DFT results

With r2SCAN, we obtain for MgZn3O4 in I4/mmm a bulk modulus K of 186 GPa.
Calculations on B2 MgAu with r2SCAN yield a bulk modulus K of 93 GPa.
Calculations on ZnMn3Te4 in P-3m1 with r2SCAN+rVV10 yield a bulk modulus K of 22 GPa.
In experiments on Fe2N (ζ, Pbcn), the bulk modulus is 162 GPa. With r2SCAN, we obtain for ε-Fe2N a bulk modulus K of 170 GPa.
Calculations on LuCuGe in P63mc (NSP calculation) with r2SCAN+rVV10 yield a bulk modulus K of 109 GPa.
With r2SCAN+rVV10, we obtain for CoRhBi in I-4m2 a bulk modulus K of 124 GPa.
With r2SCAN, we obtain for In2Cr2O7 in Cc a bulk modulus K of 178 GPa.
With r2SCAN+U, we obtain for Mg2Pd3Ti2O12 in P-1 a bulk modulus K of 118 GPa.
With PBEsol, we obtain for Co2FeGa in Fm-3m a bulk modulus K of 218 GPa.
With r2SCAN, we obtain for Nb4Mn3Ge in I4/mmm a bulk modulus K of 144 GPa.
With r2SCAN, we obtain for Ac4Fe4NiGe7 in Cm a bulk modulus K of 81 GPa.
As measured, BaSe (Fm-3m) has a bulk modulus of 41.5 GPa. With r2SCAN+rVV10, we obtain for BaSe in Immm a bulk modulus K of 41 GPa.
Calculations on LiVMo2N4 in Pnnm with r2SCAN yield a bulk modulus K of 263 GPa.
Calculations on Mg2Be(CN2)3 in Pc with r2SCAN+rVV10 yield a bulk modulus K of 107 GPa.
With r2SCAN, we obtain for Co3IrPt2 in P4/mmm a bulk modulus K of 236 GPa.
Calculations on Fe3H in I4/mmm with r2SCAN yield a bulk modulus K of 175 GPa.